silicon carbide (SiC) (space group P6_3mc, #186), 4H polytype, in compression along [10-10], other stresses relaxed by DFT (PBEsol) → σ_true (compression positive) at compressive strain ε = 0.8% 3.76 GPa, σ_true (compression positive) at compressive strain ε = 2% 9.51 GPa, σ_true (compression positive) at compressive strain ε = 4% 19.3 GPa, σ_true (compression positive) at compressive strain ε = 6% 29.2 GPa, σ_true (compression positive) at compressive strain ε = 8% 38.9 GPa, σ_true (compression positive) at compressive strain ε = 10% 48.3 GPa